Computed values

At the DFT-HSE06 level, BaS (barium sulphide) (space group P6_3/mmc) shows a theoretical smallest direct gap of 3.187 eV. In the lab, BaS (phase not stated) shows a smallest direct gap of 3.94 eV (2 K, at X).